formula	symmetry	system	method	result
LaGaN2	I-42d, tetragonal	-	at 0 K, r²SCAN	maximum rij^S 5.89 pm/V; maximum ratio of clamped n³r to the dielectric constant in the field direction 5.04 pm/V; maximum clamped electro-optic figure of merit n³r 124.9 pm/V
Ir2FeSn	P4/mmm, tetragonal	-	r²SCAN	crystal density 15.27 g/cm³; energy relative to competing phases 195 meV per atom; crystal binding energy relative to isolated atoms 5.58 eV per atom; density of states at the Fermi energy 0.12 per eV per atom
K2HgSnTe4	I-4, tetragonal	-	DD-RSH-CAM with spin-orbit coupling	computed bandgap difference (lowest direct − fundamental, DD-RSH-CAM) 0.01 eV
Bi2HgSe2S2	R-3m, rhombohedral	-	r²SCAN+D4	net magnetic moment μ 0.00 Bohr magnetons per atom
CuAu2NbTe4	P-42m, tetragonal	temperature: 300	derived from AMSET without the carriers' screening of phonons (r²SCAN's bands fitted to HSE06's, with spin-orbit coupling), and from the phonons' Boltzmann equation (r²SCAN)	n-type zT_max at 600 K with κ_lat extrapolated from 300 K 0.94
AuGaTeS	Pna21	-	HSE	computed energy band gap 1.66 eV
K2TaWO6	Fm-3m, cubic	-	r²SCAN	polarization contrast in reflectance at 633 nm 0 points; average interband ε2 from 800 to 2500 nm 0.2; mean absorption cross section per unit volume of a small sphere in water at wavelengths from 700 to 1350 nm 45.5 μm² per μm³; mean absorption cross section per unit volume of a small sphere in water at wavelengths from 400 to 700 nm 1.7 μm² per μm³
Ca2RhO4	Cmce	-	r²SCAN, with independent particles	optical constant k of the film at 248 nm 0.64; film refractive index at 248 nm 2.13
Pt2Cu3	I4/mmm, tetragonal	-	r²SCAN	crystal density 14.79 g/cm³; crystal binding energy relative to isolated atoms 4.75 eV per atom; density of states at the Fermi energy 0.415 per eV per atom
BaRuGe3	I4mm, tetragonal	(105) surface	r²SCAN	surface energy per unit area 0.91 J/m²
Sc5Zr2NbP8	R3m, rhombohedral	-	r²SCAN	crystal density 4.25 g/cm³; energy relative to competing phases 72 meV per atom; crystal binding energy relative to isolated atoms 5.59 eV per atom; density of states at the Fermi energy 0.21 per eV per atom
Sr2Ge	Fm-3m, cubic	(111) surface	r²SCAN	surface energy per unit area 0.44 J/m²